First-principles data

| Compound | Case | Method | Remark | log10 of the equilibrium site occupancy (fraction of sites) by the intact molecule at 250 °C, neglecting reactions |
|---|---|---|---|---|
| clean (110) surface of tungsten | trichloro(cyclopentadienyl)hafnium adsorbed on a full inhibitor layer of butanethiol (bound by BuSH → C4H9* + S* + ½ H2; 2.7 per nm²), less one molecule per cell,, 1.48 nm² cell, gas at 10 Pa | transition-state theory on rev-vdW-DF2//r2SCAN+rVV10 | not checked against measurements; with estimated vibrations | -0.2 |
| amorphous SiO2 with 4.1 OH per nm² | diethyl sulfide adsorbed, 1.45 nm² cell, gas at 10 Pa | transition-state theory on optB88-vdW//r2SCAN+rVV10 | not checked against measurements; one patch of a glass that a learned potential made; the slab has a lower form | -1.5 |
| β-Si3N4(0001) with surface group densities of 6.0 nm⁻² (OH) and 6.0 nm⁻² (NH) | (2,4-dimethylpentadienyl)(ethylcyclopentadienyl)ruthenium adsorbed, 1.50 nm² cell, gas at 10 Pa | transition-state theory on HSE06-D3(BJ)//r2SCAN+rVV10 | not checked against measurements; the slab has a lower form | -4.9 |
| TiN(100) (clean surface) | bis(ethylcyclopentadienyl)ruthenium adsorbed on a full inhibitor layer of chlorotrimethylsilane (bound by SiMe3Cl → SiC3H9* + Cl*; 2.2 per nm²), less one molecule per cell,, 1.78 nm² cell, gas at 10 Pa | transition-state theory on r2SCAN+rVV10 | not checked against measurements; with estimated vibrations | -0.2 |